[transition-state theory on rev-vdW-DF2//r2SCAN+rVV10] clean Mo(110) surface, reaction [C6H17N2Si]* + MoO2(acac)2 → acac* + [C6H17N2Si]MoO2(acac)* (MoO2(acac)2 = bis(acetylacetonato)dioxomolybdenum) at a full inhibitor layer of bis(dimethylamino)dimethylsilane (bound by SiMe2(NMe2)2 → SiC6H17N2* + ½ H2; 2.0 per nm²), cell footprint 1.54 nm², gas pressure set to 10 Pa (remark: not checked against measurements; from a constrained structure, not a true saddle; the adsorbed precursor is ionized, so this holds only at about one per cell; the final products' energy is unknown; with estimated vibrations): log10 of the net turnover frequency in s⁻¹ at 150 °C, neglecting competing reactions = -39.6, log10 of the net turnover frequency in s⁻¹ at 250 °C, neglecting competing reactions = -33.1, log10 of the net turnover frequency in s⁻¹ at 350 °C, neglecting competing reactions = -28.6
[DFT-LDA] P21/c monoclinic Hf0.5Zr0.5O2 with cation-site Nb (12.5%) and anion-site N (6.25%), unstressed, disorder represented by a single Hf14Zr14Nb4O60N4 quasirandom cell (remark: not checked against measurements): average high-frequency dielectric constant ε∞ = 5.64
[HSE06 (partly with r2SCAN force constants) + T-matrix and Boltzmann transport] cubic boron monoarsenide (F-43m, No. 216), vacancy on the As sublattice, q = +1, without phonon-carrier scattering (remark: the same calculation in r2SCAN missed its lab check on dopants that give free carriers; from a small supercell, whose images affect the defect strongly; a lower structure may have been missed; this charge state may not be the stable one): lattice thermal conductivity κL (300 K, 1e17 defects/cm³) = 1550 W/(m·K), κph (T = 300 K, n_def = 1 × 10¹⁸ cm⁻³) = 1130 W/(m·K), lattice thermal conductivity at 300 K for a defect concentration of 1 × 10¹⁹ cm⁻³ = 374 W/(m·K), lattice heat conductivity for 1 × 10²⁰ defects per cubic centimetre at 300 K = 98.8 W/(m·K)
[RPBE ΔSCF on r2SCAN+rVV10 geometries] Ru(0001)-p(2×2)-O (θ = 1/4, hcp sites), F atom (bonded to 2 Ru of the surface) of reacted hexafluorobutadiene (split into F (on Ru) and C4F5 (on O and Ru)), surface coverage 0.99 nm⁻² (remark: its lab check passed, but had no case like this; other products may be lower): F 1s BE (vs. EF, one-point calibration to experiment) = 682.89 eV
[GGA-PBEsol] monoclinic (P21/c) HfO2 with Si on 12.5% of the cation sites, with the dopants filling adjacent cation planes in turn, normal to the polar phase's b axis, stress-free, Hf28Si4O64 cell: mean static k value at fixed strain = 19.7, lowest eigenvalue of the clamped static dielectric tensor = 16.0, middle eigenvalue of the static dielectric tensor at fixed strain = 18.1, largest eigenvalue of the static dielectric tensor at fixed strain = 25.2
[r2SCAN+rVV10] H-terminated Si(100)-(2×1) with one H per dimer atom, reaction Si-H* + SiHCl3 → Si-Cl* + SiH2Cl2 (ligand's swap with surface hydrogen), 1.18 nm² supercell: length of the newly formed Si–Cl bond in the product = 2.08 Å
[r2SCAN meta-GGA] low-density a-InGaZnO4 (ρ = 5.53 g/cm³), O atom (bonded to 1 In, 1 Ga and 1 Zn; 3.79 Å from the defect) at an O vacancy (charge 0; the missing O was bonded to 1 In, 1 Ga and 1 Zn; nearest metals Zn at 2.2 Å, In at 2.2 Å, Ga at 2.6 Å, Zn at 3.2 Å and Zn at 3.3 Å) (remark: such values missed their lab check; a learned potential made the glass; it may ionize in a larger cell; the sign means little, as η is near 1): ¹⁷O quadrupolar coupling constant C_Q = -4.71 MHz, ηQ = 0.98
[r2SCAN+rVV10] a-SiO2 (4.1 OH/nm²), band of the twist of CH2 bonded to C and Si (mixed with the rock of CH3 bonded to C; the higher in wavenumber of 2 such; one mode per cell) at the reacting site after the step O-H* + Si(nPr)(OMe)3 → O-Si(nPr)(OMe)2* + MeOH, cell area 1.5 nm² (remark: one small patch, and a learned potential made the glass; the product may have lower forms): contribution of the assigned motion to the band = 32 %
[r2SCAN meta-GGA] amorphous In-Ga-Zn oxide (In:Ga:Zn = 1:1:2), Zn atom (bonded to 4 O; 2.57 Å from the defect) at interstitial H (charge +1; as a hydroxyl; nearest metals Ga at 2.5 Å, Zn at 2.6 Å, Zn at 2.6 Å, Ga at 2.7 Å and In at 2.7 Å) (remark: such values missed their lab check; a learned potential made the glass; the sign means little, as η is near 1): QCC C_Q for Zn-67 = 12.4 MHz, ηQ = 0.94
[HSE06 + a hydrogenic model with r2SCAN's band mass] In3AlAs4 (P-43m), interstitial Mg, an ordered alloy (remark: a lower state may be missing; spin-orbit coupling matters here, and is left out; this method missed its lab check): E(1+/2+) - E_VBM = 1.01 eV, E_CBM - E(1+/2+) = 0.02 eV, E(0/1+) - E_VBM = 1.04 eV, E_CBM - E(0/1+) = 0.00 eV
[scalar-relativistic r2SCAN] an isolated pair of neutral Rh and Ta atoms, lowest electronic state found, classical scattering by the repulsive part of the potential, by centre-of-mass energy (remark: not checked against measurements): MTCS at 100 eV = 4.70 Å², MTCS at 300 eV = 3.21 Å², MTCS at 1000 eV = 1.93 Å², MTCS at 3000 eV = 1.09 Å²
[transition-state theory on rev-vdW-DF2//r2SCAN+rVV10] amorphous Al2O3 surface with an OH density of 7.2 nm⁻², reaction O-H* + HBpin → O-B(pin)* + H2 (HBpin = pinacolborane), cell footprint 1.11 nm², gas pressure set to 10 Pa (remark: this method missed its lab check on sticking probabilities; a higher saddle may lie on the way; one patch of a glass that a learned potential made; other bonds change too; the slab has a lower form): log10 kr (reverse reaction, kr in s⁻¹) at 250 °C = -2.2, log10 of the fraction of impinging molecules that react at 250 °C = -2.4
[GGA-PBEsol] clean monoclinic HfO2(-111) surface, band of the antisymmetric deformation of CH3 bonded to N (the lower in wavenumber of 2 such; 2 modes per cell) at the reacting site after the step SiMe3(NMe2) → SiMe3* + NMe2*, cell area 1.3 nm² (remark: not checked against measurements; the product may have lower forms; rough, from few k-points): in-plane IR intensity per cell (x + y) = 11 km/mol
[r2SCAN meta-GGA] aluminum-doped wurtzite Ga0.75Sc0.25N (25% of cation sites), unstressed, disorder represented by a single Ga24Sc12Al12N48 quasirandom cell (remark: not checked against measurements): c-axis longitudinal speed of sound under open-circuit conditions = 7.86 km/s
[r2SCAN+rVV10 on rev-vdW-DF2 geometries] bare Cu(111) surface, ordered monolayer of the phosphonic acid C12H27O3P (R-PO(OH)2 → RPO3H* + ½ H2, R = dodecyl), surface density 3.64 molecules per nm², 1 in each cell (remark: not checked against measurements): reaction energy per molecule relative to the uncoated surface and gas-phase molecules (negative = favorable) = -2.59 eV, work function of the unfunctionalized surface = 4.95 eV
[detailed balance with unit sticking on optB88-vdW//rev-vdW-DF2] HI adsorbed on Al-terminated RuAl(100) (remark: the same calculation in rev-vdW-DF2 missed its lab check on binding energies): log10 k_des (s⁻¹) at 200 °C = 10.8, log10 k_des (s⁻¹) at 300 °C = 11.4, log10 k_des (s⁻¹) at 400 °C = 11.8
[r2SCAN-D4//ωB97X-D3(BJ)] gas-phase oxidative addition Ru(tmm)(CO)2 + HI → RuH(tmm)I(CO)2, tmm: trimethylenemethane (remark: the same calculation in ωB97M-V missed its lab check on activation energies; the saddle lies below the product): enthalpy barrier at 298 K with respect to the free reactants on the singlet potential energy surface = -55.8 kJ mol⁻¹
[LAK on r2SCAN geometries] R3m InGaZnO4 with 25% of the Ga atoms replaced by B (3.1×10²¹ cm⁻³), crystal with Ga and Zn in separate layers, periodic array of neutral dopants, at the undoped r2SCAN lattice, site symmetry 3m, no spin-orbit coupling (remark: not checked against measurements): conduction band edge shift ΔEc on doping (lowest split level) = -0.114 eV, spectral weight of the lowest level of the split conduction band edge = 81 %, ΔE of the second-lowest split CBM level (doped minus undoped) = 2.420 eV, spectral weight of the second-lowest sublevel of the split CBM = 8 %
[CCSD(T)//ωB97X-D3(BJ)] gas-phase dissociative electron attachment e⁻ + ReO3Me → ReO2Me + O⁻ (remark: not checked against measurements): thermodynamic energy threshold E_thr at 0 K = 5.16 eV
[r2SCAN-D4//ωB97X-D3(BJ)] gas-phase ion-pair formation e⁻ + SiCl3(OSiMe3) → SiCl2(OSiMe3)⁺ + Cl⁻ + e⁻ (remark: not checked against measurements): thermodynamic energy threshold E_thr at 0 K = 8.19 eV
[r2SCAN-D4/SMD//B3LYP-D4] the aqueous cleavage of the Si-Si bond of SiH2(OH)-SiH2F (a cluster model of silicon) by OH⁻, 3 further explicit waters, etchant at 1 mol/L, associative path (remark: this method missed its lab check; the change with temperature is unreliable): per-bond log10 TST rate (rate in s⁻¹) for 1 M etchant at T = 80 °C = 5.9
[B3LYP-D4/C-PCM] second transition state in the aqueous cleavage of the Ge-Ge bond of Ge(GeH3)(OH)2-GeH3 (a cluster model of germanium) by OH⁻, 3 further explicit waters, etchant at 1 mol/L, associative path; at this point: Ge-Ge breaks: Ge–Ge distance to the leaving group = 3.140 Å, imaginary frequency magnitude = 81 cm⁻¹
[HSE06 on r2SCAN geometries] a-InGaZnO (In:Ga:Zn = 2:1:1), Zn atom (bonded to 4 O; 3.43 Å from the defect) at an O vacancy (charge +2; the missing O was bonded to 3 In and 1 Zn; nearest metals In at 2.2 Å, In at 2.6 Å, Zn at 2.7 Å, In at 2.7 Å and In at 3.3 Å) (remark: such values missed their lab check; a learned potential made the glass; includes a lasting rearrangement of the glass): QCC C_Q for Zn-67 = 10.8 MHz
[HSE06-D3(BJ)//r2SCAN+rVV10 with a CCSD(T) cluster correction] otherwise H-covered Si(110), reaction GeCl2(g) → GeCl2* (addition to dangling bonds; the Ge atom bridges the two sites) at two bonded surface atoms (bare Ge and bare Ge), 1.25 nm² cell (remark: r2SCAN+rVV10 missed its lab check on barriers; a barrierless path may exist): transition-state energy relative to the adsorbed state = 0.20 eV, TS energy vs. separated reactants = -0.62 eV, activation energy for the back reaction = 0.44 eV